First-principles data

PBE0-D3(BJ)//ωB97X-D3(BJ) run on the gas-phase dissociation [CuF]2 → CuF + CuF (remark: not checked against measurements) finished: bond dissociation energy at 0 K = 1.86 eV